According to HSE06 on r2SCAN geometries, an H atom (neighbours In at 1.83 Å (which has 5 O), In at 2.05 Å (5 O); nearest O at 2.61 and 2.72 Å) at an O vacancy holding two H (charge 0; as two H on metals; the missing O was bonded to 4 In; nearest metals In at 2.2 Å, In at 2.3 Å, In at 2.4 Å, In at 2.8 Å and Zn at 3.0 Å) in amorphous phase of In-Ga-Zn-O with 2:1:3 cation stoichiometry (remark: such values missed their lab check, which had only other elements; a learned potential made the glass) has a quadrupole coupling C_Q of ²H of 0.063 MHz and a field-gradient asymmetry η of 0.06. At the RPBE//r2SCAN+rVV10 level, the etch step H2O2(g) → H2O (near the surface, with no covalent bond to it) + O (on the site's neighbour Si and a further C), with the surface's Si-C parted (the first reaction of H2O2 near the C-Si back bond of (*Si)3CH) on H-covered 4H-SiC(000-1) with one adatom bound to each topmost C (0.98 nm² cell) (remark: not checked against measurements; on the hexagonally stacked one of this polytype's two terraces) shows an adsorption energy before reaction (negative if bound) of 0.11 eV and a reaction energy (from the separated reactants to the product) of -1.31 eV.